{"formula": "La5Pt4Au", "sg": "Immm", "xc": "r2SCAN meta-GGA", "L* value": 91, "CIELAB a*": -15, "colour coordinate b*": 62, "CIELAB chroma C*": 64}
{"formula": "Sr3LaSi8", "sg": "P-4m2", "xc": "r2SCAN meta-GGA", "L* value": 74, "CIELAB a*": 3, "colour coordinate b*": 5, "CIELAB chroma C*": 6}
{"formula": "LaHfCo", "sg": "P4/nmm", "xc": "r2SCAN meta-GGA", "L* value": 78, "CIELAB a*": 5, "colour coordinate b*": -3, "CIELAB chroma C*": 6}
{"formula": "La4Cu3O4S4", "sg": "I-42m", "xc": "r2SCAN meta-GGA", "L* value": 49, "CIELAB a*": 0.00, "colour coordinate b*": -7, "CIELAB chroma C*": 7}